Sr₇MgW₁₆O₄₈ in C2/m, no. 12 by r2SCAN+U -> ρ 7.25 g/cm³, formation energy with respect to competing phases 89 meV atom⁻¹